Compound & Symmetry & System & Functional & Remark & Result \\
\hline
trigonal Bi2 Ge2 S5 & P3m1, #156 & P3m1 chemical order, 43% hetero-pairs & rev-vdW-DF2 & - & cell volume per atom 23.5 Å³ per atom \\
monoclinic Ag3 Pd5 & C2/m, #12 & C2/m chemical order, 54% hetero-pairs & hybrid DFT (HSE06) & - & calculated electronic band gap 0.00 eV \\
orthorhombic ordered YSc3Sb0.5As3.5 & Imm2, #44 & - & DFT (r2SCAN) & - & calculated electronic band gap 0.00 eV \\
monoclinic C2 I6 La6 Si1 & C2/m, #12 & - & r2SCAN+D3(BJ) & doubtful & average electron effective mass 0.69 m_0 \\
hexagonal Hf2 Se1 & P6_3/mmc, #194 & - & PET-MAD-S 1.6 (machine-learned potential) & - & cell volume per atom 20.8 Å³ per atom \\
rhombohedral ordered Sb0.5P0.5As2Al2 & R3m, #160 & - & DFT (LDA) & - & cell volume per atom 23.8 Å³ per atom \\
BaMgCu2P2 & P-3m1 & - & rSCAN & doubtful: it includes the strain energy of another functional's geometry & E_f -0.69 eV/atom \\
tetragonal Cr1 Li2 Na1 O4 & I-42m, #121 & - & DFT (PBEsol) & - & cell volume per atom 11.1 Å³ per atom \\